Calculated properties

| crystal | space group | method | calculated band gap [eV] |
|---|---|---|---|
| LiSbS2 | P4/mmm | HSE06 | 0.0 |
| tetragonal AuI2Br | I4/mcm | r2SCAN+rVV10 | 0.5 |
| orthorhombic LaIr2B2 | Fddd | r2SCAN+rVV10 | 0.0 |
| orthorhombic SrBiO2I | Cmcm | HSE06 | 3.9 |
| hexagonal Ba3MoN3H | P-6m2 | HSE06 | 0.0 |
| trigonal Ti3O | P-31c | r2SCAN+rVV10 | 0.0 |
| tetragonal Na3BN2 | I4/mmm | HSE06 | 2.2 |
| LiNbF6 | R-3 | HSE06 | 7.6 |
| rhombohedral Na2Be3O4 | R32 | r2SCAN | 4.0 |
| Rb2ZrF6 | P-3m1 | HSE06 | 9.1 |
| monoclinic ordered Cs0.5K0.5SnAs | Pm | r2SCAN | 0.3 |
| Rb2KBiF6 | Fm-3m | HSE06 | 6.1 |